Formula  Symmetry  Method  Calculated lowest direct bandgap [eV]
CuAu-ordered GaAlN2  P-4m2  PBE  2.920